Calculated properties

amorphous InGaZnO₄ film surface with an areal OH density of 6.9/nm², reaction C4H9S* + H* → BuSH at a full inhibitor layer of butanethiol (bound by BuSH + OH* → C4H9S* + H2O; 5.2 per nm²), surface cell area 1.16 nm² by transition-state theory on optB88-vdW//r2SCAN+rVV10 (remark: r2SCAN+rVV10 missed its lab check on layers' densities and losses; one patch of a glass that a learned potential made; the loss may only thin the layer; the slab has a lower form) -> log10 of the site-normalized net reaction rate in s⁻¹ at 150 °C, with competing channels neglected -4.2, log10 of the site-normalized net reaction rate in s⁻¹ at 250 °C, with competing channels neglected 0.1, log10 of the site-normalized net reaction rate in s⁻¹ at 350 °C, with competing channels neglected 2.9, log10 of the site-normalized net reaction rate in s⁻¹ at 450 °C, with competing channels neglected 4.9